We ran r2SCAN on the (11-20) face of In2GaAlP4 (indium gallium aluminum phosphide) [P3m1] (film 10.1 angstroms in thickness) and found that its CBM depth below vacuum is 3.8 eV.

When bulk MgO (magnesia, Fm-3m) is measured, the band gap is 7.8 eV. We ran PBE0@PBE on the (110) face of periclase (MgO) (film 6.0 angstroms in thickness) and found that its calculated smallest valence-to-conduction band gap at the same k-point is 4.369 eV.

Experiment gives the (110) surface of GaP (F-43m) an ionisation energy of 5.98 eV (single crystal, (110) face, 1x1 surface). We ran HSE06@PBE on the (110) surface of zinc-blende GaP [F-43m] (7.7 Å film) and found that its VBM depth below vacuum is 5.8 eV.

We ran WC on SiC [P63/mmc] and found that its average DOS within approximately ±0.2 eV of the Fermi level is 0.115 states/eV per atom.